| Compound | Symmetry | System | Method | Remark | Result |
|---|---|---|---|---|---|
| ScBi2FeO6 | R3 | neutral iron-on-bismuth antisite (site 1 of 2), 30-atom simulation cell | DFT-LDA | - | net spin moment of the cell 20 μB; largest spin moment on one atom 4.094 μB |
| WMoTe4 | P-6m2 | P substituting for Te (next to 3 Mo), 1 in 16 | HSE | doubtful | net spin moment of the cell 0.500 μB; largest spin moment on one atom 0.097 μB |
| ScAl5N6 | C2/m | S substituting for N (site 2 of 2), 1 in 18 | rSCAN | doubtful | net spin moment of the cell 0.187 μB; largest spin moment on one atom 0.053 μB |
| YSc2Al2N5 | R3m | neutral scandium vacancy (site 2 of 2), 40-atom simulation cell | GGA-PBEsol | doubtful: the moment doesn't fit the electron count, so bands are partly filled on this k-mesh | net spin moment of the cell 1.14 μB; largest spin moment on one atom 0.106 μB |
| GaAl3O6 | R3 | neutral Al vacancy (site 1 of 3), 40-atom cell | r²SCAN | - | net spin moment of the cell 3 μB; largest spin moment on one atom 0.508 μB |
| MgZnSn2O6 | R3 | indium replacing tin (site 2 of 2), 1 out of 8 | GGA-PBEsol | doubtful | net spin moment of the cell 0.000 μB; largest spin moment on one atom 0.000 μB |
| CdTe | - | vanadium replacing cadmium, 1 out of 16 | GGA-PBEsol | doubtful: the moment doesn't fit the electron count, so bands are partly filled on this k-mesh | net spin moment of the cell 2.751 μB; largest spin moment on one atom 2.349 μB |
| Na2HCl | R-3m | tellurium replacing chlorine, -0.8% (0001) biaxial strain ({111} of the parent cubic lattice), 1 out of 7 replaced | GGA-PBEsol | - | net spin moment of the cell 0.999 μB; largest spin moment on one atom 0.404 μB |
| Hf2ZrS3Se3 | P3m1 | bromine replacing sulfur (site 3 of 3), 1 out of 12 | rev-vdW-DF2 | doubtful | net spin moment of the cell 0.456 μB; largest spin moment on one atom 0.084 μB |
| TiPtSi | F-43m | manganese replacing titanium, 25% Mn doping | GGA-PBEsol | - | net spin moment of the cell 3 μB; largest spin moment on one atom 3.380 μB |
| NaLiAl2O4 | C2/m | barium replacing sodium, 1 out of 4 | GGA-PBEsol | doubtful | net spin moment of the cell 0.278 μB; largest spin moment on one atom 0.012 μB |
| MgZnO2 | P3m1 | nitrogen replacing oxygen (next to 3 Mg and 1 Zn), 1 out of 18 | r²SCAN | - | net spin moment of the cell 1 μB; largest spin moment on one atom 0.522 μB |
| KNbF6 | P42/mcm | molybdenum replacing niobium, 1 out of 4 | GGA-PBEsol | - | net spin moment of the cell 1 μB; largest spin moment on one atom 0.811 μB |
| Ba2SrTi3O9 | Pm | neutral oxygen vacancy (site 5 of 5), 30-atom simulation cell | GGA-PBEsol | doubtful: the moment doesn't fit the electron count, so bands are partly filled on this k-mesh | net spin moment of the cell 1.222 μB; largest spin moment on one atom 0.119 μB |
| Na2TaNbO6 | R-3 | neutral Nb vacancy, 40-atom cell | GGA-PBE | - | net spin moment of the cell 4.999 μB; largest spin moment on one atom 0.491 μB |
| In2CS | R3m | mercury replacing indium (3-fold site), 7.14% Hg doping | GGA-PBEsol | doubtful: the moment doesn't fit the electron count, so bands are partly filled on this k-mesh | net spin moment of the cell 0.627 μB; largest spin moment on one atom 0.060 μB |
| In2GaAl3N6 | Cm | neutral nitrogen vacancy (next to 2 Al, 1 Ga and 1 In), 36-atom simulation cell | revPBE+D3 | doubtful | net spin moment of the cell 0.000 μB; largest spin moment on one atom 0.000 μB |
| Mo4SSe7 | P3m1 | neutral molybdenum vacancy (site 4 of 4), 36-atom simulation cell | r2SCAN+D3(BJ) | doubtful | net spin moment of the cell 0.276 μB; largest spin moment on one atom 0.099 μB |
| InGaSe2 | P-3m1 | lead replacing indium, -1.2% equibiaxial strain parallel to (0001), Pb doping level 12.5% | r2SCAN+D3(BJ) | doubtful: the moment doesn't fit the electron count, so bands are partly filled on this k-mesh | net spin moment of the cell 0.729 μB; largest spin moment on one atom 0.122 μB |
| NaAuF4 | I4/mcm | tin replacing gold, 1 out of 4 | GGA-PBEsol | - | net spin moment of the cell 0.999 μB; largest spin moment on one atom 0.557 μB |
| Sc3AlN4 | R-3m | neutral scandium vacancy (site 1 of 2), 32-atom simulation cell | PW91 | doubtful: the moment doesn't fit the electron count, so bands are partly filled on this k-mesh | net spin moment of the cell 1.152 μB; largest spin moment on one atom 0.180 μB |
| MgZn3O4 | Cm | Mn substituting for Zn (site 1 of 3), under -2.4% of biaxial strain in the (11-20) plane, 1 in 12 | PBEsol+U | - | net spin moment of the cell 5 μB; largest spin moment on one atom 4.530 μB |
| Zn2GaAl3O8 | R-3m | neutral zinc-on-aluminum antisite, 28-atom simulation cell | PBE+U | - | net spin moment of the cell 0.998 μB; largest spin moment on one atom 0.132 μB |
| InAlN2 | R3m | lead replacing aluminum, 1 out of 7 | GGA-PBEsol | doubtful | net spin moment of the cell 0.926 μB |